Calculated properties

At the r2SCAN on HSE06 geometries level, the lanthanum–lanthanum complex (LaHf–LaHf) in hafnon (HfSiO₄) (charge -1, spin 1/2, about C2h symmetry, nucleus: O with 1 Si at 1.61 Å and 2 La at 2.33 to 2.38 Å, with the most spin, mean of 2 alike) (remark: the sign means little, as η is near 1) shows a quadrupolar coupling constant χ of oxygen-17 of -3.12 MHz.
At the BEEF-vdW on rev-vdW-DF2 geometries level, an ordered monolayer of the phosphonic acid C12H27O3P (R-PO(OH)2 → RPO3H* + ½ H2, R = dodecyl) on bare Pt(111) (5 molecules per nm², 1 per cell) (remark: this kind of calculation missed its lab check; such changes were mostly too negative; includes a rearrangement of the surface) shows a Φ_coated − Φ_uncoated of -2.15 eV.
According to r2SCAN+rVV10, the added Zr atom (originally bonded to 6 F) carrying 2 PEt3 on β-ZrF₄(100) decorated with a single ZrF₄ unit (surface area of 1.54 nm² per cell) (remark: a state may be metastable; crowded by its periodic images) has a q_Bader(Zr) of 2.66 e, a total Bader charge of the ligands of 0.49 e, an outward displacement of the Zr atom of 0.45 Å, a shortest Zr–surface bond length of 2.09 Å and a number of surface bonds retained by the Zr atom of 3.
At the TASK on r2SCAN geometries level, ZnSe:As (F-43m, N_As = 6.9×10²⁰ cm⁻³, 3.12% of Se sites) (periodic neutral impurities, r2SCAN lattice of the undoped host, spin-orbit coupling neglected) (remark: not checked against measurements) shows a VBM shift upon doping, with host-core alignment of 0.203 eV, a VBM spectral weight of 77 %, a projection of the VBM state onto As of 13 %, a valence band edge spin splitting (minority minus majority) of 0.022 eV, a CBM shift upon doping, with host-core alignment of 0.065 eV and a retained spectral weight at the conduction band minimum (CBM) of 99 %.
At the r²SCAN level, B on Ga's site next to Be on Ga's site in wurtzite GaN in P63mc (charge 0, Cs symmetry, local vibrational mode: the 2nd highest of 11, shared by the defect's Be and B) shows a harmonic vibrational frequency shift on substituting ¹⁰B for the defect's ¹¹B of 5.3 cm⁻¹.
According to binary-encounter-Bethe (BEB) theory on G0W0 levels//ωB97X-D3(BJ), gaseous Ga(iPr)3 (name: triisopropylgallium) (remark: not checked against measurements) has an electron-impact total ionization cross section (TICS) at 70 eV of 30.6 Å², an electron-impact total ionization cross section (TICS) at 100 eV of 29.6 Å², an electron-impact total ionization cross section (TICS) at 200 eV of 23.5 Å², an electron-impact total ionization cross section (TICS) at 500 eV of 13.9 Å² and an electron-impact total ionization cross section (TICS) at 1000 eV of 8.51 Å².
At the r2SCAN with HSE06 band edges level, W on In's site in InAlP2 in P-4m2 shows a lowest value of q among the stable charge states of -1 e.
At the PW6B95-D3(BJ)//ωB97X-D3(BJ) level, the gas-phase protolysis Co(CH2CHCH2)(CO)3 + HN(CH3)2 → Co(N(CH3)2)(CO)3 + CH3CHCH2 (remark: the same calculation in ωB97M-V missed its lab check on transition metals' reaction enthalpies; a ground state's spin is unsure) shows a reaction enthalpy ΔHr (298 K) of 49.6 kJ mol⁻¹.
At the RPBE ΔSCF on r2SCAN+rVV10 geometries level, a C atom (bonded to 3 H and N; one of 8 alike) of intact adsorbed Sn(NMe2)4 on bare (111)-oriented copper surface (0.67 nm⁻² coverage) (remark: its lab check passed, but had no case like this; partly dissociated, with a bond stretched by over 18%; at best metastable, as a reacted form is lower; a charge-transfer final state, so the main line may lie higher) shows a C 1s core-level binding energy relative to EF (calibrated against one experimental peak) of 285.21 eV.
At the r2SCAN+rVV10 level, the reaction Si-C + H2S → Si-SH + H-C of one molecule with one Si-C bond in hydrogenated amorphous silicon carbide (SiC:H) with 42% H (modelled as Si40C44H60) (at one 1.89 Å bond picked for a low product, with the attacked Si bonded to 4 C, and the leaving C to 1 H and 3 Si at angles of 84°, 113° and 116° to the bond, with the molecule beside it, before it reacts) (remark: the glass is a bond-switching model) shows a Bader charge on Si at the site of attack of 2.78 e, a QTAIM charge of the leaving C atom of -2.02 e, a partial charge (Bader) on the molecule's S of 0.08 e and a Bader charge of the transferred hydrogen of -0.06 e.
At the HSE06-D3(BJ)//r2SCAN+rVV10 level, the reaction B(C2H5)2* → BH(C2H5)* + C2H4(g) (β-hydride elimination; the group's β H atom goes to the B atom that bore the alkyl) at the two atoms of one dimer (Ge-B(C2H5)2 and Ge-H) on Ge(001)-(2×1):H surface, apart from the reacting sites (A = 2.56 nm² per surface cell) (remark: not checked against measurements; a lower path may exist; no saddle was found) shows an activation energy Ea of 1.78 eV.
At the transition-state theory on r2SCAN+rVV10 level, a single aluminum adatom on ruthenium (0001) subjected to 3% in-plane biaxial compression (remark: not checked against measurements) shows an adatom hop rate per path along the easy diffusion direction at 25 °C of 1.3e+10 s⁻¹, an adatom hop rate per path along the easy diffusion direction at 100 °C of 4e+10 s⁻¹ and an adatom hop rate per path along the easy diffusion direction at 250 °C of 1.4e+11 s⁻¹.